Simulation summary

Within r2SCAN, a (112̄0) slab of RuCoNi [P3m1] (6.4 Å film) is found to have a density of states N(E) averaged over approximately E_F ± 0.2 eV of 1.138 states/eV per atom, a spin polarisation in the vicinity of the Fermi level of -26.99 % and a max. atomic spin moment m_s of 2.051 μ_B.
A (001) film of NiSi (about 8 Å thick, with Ge for the outermost Si) was studied in revPBE (remark: doubtful), where its density of states N(E) averaged over approximately E_F ± 0.2 eV equals 0.396 states/eV per atom.
Within PBEsol, a (10-11) film of AlB₂ (about 12 Å thick, with Mg for the outermost Al) is found to have a density of states N(E) averaged over approximately E_F ± 0.2 eV of 0.309 states/eV per atom.
Within PBE, a (100) slab of Re₂RuPtSi₂ [Pmn2₁] (3.9 Å film) is found to have a density of states N(E) averaged over approximately E_F ± 0.2 eV of 0.767 states/eV per atom.
VSb2 [I4/mcm] was studied in LDA, where its density of states N(E) averaged over approximately E_F ± 0.2 eV equals 0.850 states/eV per atom.
Within PW91, a (001) film of Cu₃Al₂ (about 10 Å thick ({103} on the underlying tetragonal axes), with In for the outermost Al) (remark: doubtful) is found to have a density of states N(E) averaged over approximately E_F ± 0.2 eV of 0.330 states/eV per atom.
Within r2SCAN, a (101) film of BaCu₂As₂ (about 8 Å thick (on the ordered crystal's own axes), with Bi for the outermost As) is found to have a density of states N(E) averaged over approximately E_F ± 0.2 eV of 0.475 states/eV per atom.
The (001) surface of TiMoAl4 [C2/m] (18.1 Å film) was studied in PBEsol, where its density of states N(E) averaged over approximately E_F ± 0.2 eV equals 0.498 states/eV per atom.
Within SCAN, a (001) slab of Sn₄Ge₃ [C2/m] (12.1 Å film) is found to have a density of states N(E) averaged over approximately E_F ± 0.2 eV of 0.408 states/eV per atom.
The (11-20) surface of Au2AgPd [P-6m2] (4.3 Å film) was studied in r2SCAN, where its density of states N(E) averaged over approximately E_F ± 0.2 eV equals 0.623 states/eV per atom.
Within PBEsol, a (010) slab of Pt₂GeSi [P2₁/m] (3.7 Å film) is found to have a density of states N(E) averaged over approximately E_F ± 0.2 eV of 0.628 states/eV per atom.
BaNi₂As₂ [C2/m] was studied in PBEsol, where its density of states N(E) averaged over approximately E_F ± 0.2 eV equals 0.693 states/eV per atom.